HSE06 gives Zn2Sb (space group P63/mmc) (remark: doubtful: it includes the strain energy of another functional's geometry) a ΔEf of 0.16 eV/atom. PET-OMAD-S (machine-learned potential) predicts that TiVNb2N2 (space group Imm2) has a ΔEf of -1.08 eV/atom.